DFT results

Task: estimate the r2SCAN result for HfNb₂VC₄ (I4/mmm).
Answer: volume 11.0 A^3/atom

Task: estimate the HSE06 result for the point defect Pd_Al (4-fold site) in brownmillerite dicalcium aluminate (substituted fraction x = 1/8).
Answer: theoretical max. energy gap near EF 2.796 eV, theoretical occupied-unoccupied gap 1.580 eV, total spin moment per cell 1 μB and maximum local spin moment 0.507 μB

Task: estimate the MACE-MPA-0 (machine-learned potential) result for V₂W₅ (C2/m).
Answer: volume 15.4 A^3/atom

Q: What does rev-vdW-DF2 give for a (100)-oriented HfPtPd₂ surface (I4/mmm) (film thickness 5.9 Å)?
A: The WF is 4.57 eV.